formula	symmetry	theory	result
Ag$_{2}$Hf$_{4}$ScB$_{8}$ (0001)	P3m1	r2SCAN meta-GGA	E$_{surf}$ 0.88 J/m^2
InNi$_{2}$YO$_{7}$	Imma	r2SCAN+U	compression modulus 216 GPa